Simulation summary

Crystal & Case & Theory & Remark & Shortest bond length O-La [Å] & Longest bond length O-La [Å] & Bond length O-Si (to the adsorbate) [Å] \\
\hline
bare hexagonal La$_2$O$_3$(0001) surface & surface O atom (bonded to 3 La, and to Si of the adsorbate; 0.5 Å above the adsorbate-free surface's top heavy atom) beside reacted Si2H6 (split into SiH3 (on O) and SiH3 (on La)), θ = 0.83 nm⁻² & r²SCAN+rVV10 & other products may be lower & 2.58 & 2.61 & 1.64 \\